Calculated properties

According to PET-OMat-S (machine-learned potential), MnReFe4Al6 (C2/m) has a B0 of 162 GPa.
According to MACE-MPA-0 (machine-learned potential), FeCu₂Al₄ (I4/mmm) has a B0 of 125 GPa.
According to MACE-MPA-0 (machine-learned potential), Ta₁₂FeOsRu₂ (Cm) has a B0 of 252 GPa.
At the PBEsol level, Ti2Mo5 (R-3m) shows a B0 of 227 GPa.
According to HSE06, Ca₂Cu₃AlGe₄ (P4̄m2) has a B0 of 78 GPa.
According to MACE-MPA-0 (machine-learned potential), In3GaAl4Sb8 (Pm) has a B0 of 46 GPa.
According to MACE-MPA-0 (machine-learned potential), FeCoPtNi (R3m) (remark: doubtful: the cell is unstable against strain in DFT) has a B0 of 190 GPa.
At the r²SCAN level, CoPt4 (R-3m) shows a B0 of 252 GPa.
At the PBEsol level, Sr2Pd4CuGa3 (P-4m2) shows a B0 of 88 GPa.
According to GAM, SrSiV₂O₈ (P3̄) (remark: doubtful: the cell is unstable against strain in DFT) has a B0 of 86 GPa.
According to PET-OMat-S (machine-learned potential), Mg2GeSe4 (I-42m) has a B0 of 26 GPa.
At the MACE-MPA-0+D3(BJ) (machine-learned potential) level, AlInO₂ (I4mm) shows a B0 of 104 GPa.
At the PET-OMat-S (machine-learned potential) level, ZrAgZn₂ (Fm3̄m) shows a B0 of 102 GPa.
At the PBEsol level, AuCu6In2 (C2/m) shows a B0 of 134 GPa.
According to HSE06, Ge₃PO₄F₃ (P1) has a B0 of 9 GPa.
At the PET-OMat-S (machine-learned potential) level, Zn₈SeTe₇ (Pmm2) shows a B0 of 44 GPa.